| compound | symmetry | system | method | result |
|---|---|---|---|---|
| orthorhombic AuLi3Te2 | Ibam, No. 72 | - | r2SCAN | density 5.72 g/cm³; energy above competing phases 92 meV/atom; cohesive energy 2.94 eV/atom |
| MgZn | Fd-3m | no spin | r2SCAN | density 4.33 g/cm³; cohesive energy 1.55 eV/atom; states at Fermi level 0.307 per eV per atom |
| half-Heusler BiNiLu | - | - | r2SCAN+rVV10 | density 11.64 g/cm³; energy above competing phases -90 meV/atom; cohesive energy 4.72 eV/atom |
| cubic Be2RuSi | Fm-3m, No. 225 | - | r2SCAN | density 5.92 g/cm³; energy above competing phases 497 meV/atom; cohesive energy 4.66 eV/atom; states at Fermi level 0.50 per eV per atom |
| orthorhombic SnZnMgO4 | Imma, No. 74 | - | r2SCAN | density 5.64 g/cm³; energy above competing phases -8 meV/atom; cohesive energy 4.68 eV/atom |
| ScNi4Sn | F-43m | - | r2SCAN | density 8.29 g/cm³; energy above competing phases -20 meV/atom; cohesive energy 4.67 eV/atom; states at Fermi level 0.72 per eV per atom |
| rhombohedral GaMg2SbO6 | R3, No. 146 | - | r2SCAN | density 5.38 g/cm³; energy above competing phases 28 meV/atom; cohesive energy 4.87 eV/atom |
| tetragonal GdCsTe4 | P4/nbm, No. 125 | - | r2SCAN+rVV10 | density 5.96 g/cm³; energy above competing phases -13 meV/atom; cohesive energy 3.64 eV/atom |
| trigonal ErCa2H3 | P3m1, No. 156 | - | r2SCAN | density 3.69 g/cm³; energy above competing phases 75 meV/atom; states at Fermi level 0.13 per eV per atom |
| orthorhombic potassium trichlorostannate | Cmc2_1, No. 36 | - | r2SCAN | density 2.88 g/cm³; energy above competing phases 21 meV/atom; cohesive energy 3.19 eV/atom |
| trigonal magnesium bromide chloride | P-3m1, No. 164 | - | r2SCAN+rVV10 | density 3.05 g/cm³; energy above competing phases 20 meV/atom; cohesive energy 3.49 eV/atom |
| trigonal Mn2BiO6 | P-31m, No. 162 | - | r2SCAN | density 6.88 g/cm³; energy above competing phases -8 meV/atom; cohesive energy 4.60 eV/atom; states at Fermi level 0.10 per eV per atom |
| orthorhombic osmium dinitride | Pnnm, No. 58 | - | r2SCAN | density 13.34 g/cm³; energy above competing phases 460 meV/atom; cohesive energy 5.45 eV/atom; states at Fermi level 0.20 per eV per atom |
| CdP2H6Br2 | C2/m | - | r2SCAN+rVV10 | density 3.05 g/cm³; cohesive energy 2.64 eV/atom |
| monoclinic Cu9K2S6 | C2, No. 5 | - | r2SCAN | density 4.87 g/cm³; cohesive energy 3.66 eV/atom; states at Fermi level 0.42 per eV per atom |
| cubic PtLi | Pm-3m, No. 221 | - | r2SCAN+rVV10 | density 13.62 g/cm³; energy above competing phases 125 meV/atom; cohesive energy 4.34 eV/atom; states at Fermi level 0.32 per eV per atom |